Calculated properties

CrB-type AlZr(130) was studied in r²SCAN+rVV10, where its surface energy equals 2.08 J/m2.
Within r2SCAN, the silver zinc indium telluride AgZnInTe3 (space group I-42d, #122) is found to have an electronic permittivity by r2SCAN of 9.09.
Pm2Mg3Hg3 intermetallic (space group R3m, #160) was studied in r2SCAN, where its volume equals 23.9 Å³/atom.
Within Meep, on r²SCAN with the gap of HSE06, Gd2Zr2O7 (space group Fd-3m) is found to have a wire-grid extinction ratio at 248 nm of 0.2 dB and a wire-grid transmittance at 248 nm of 99 %.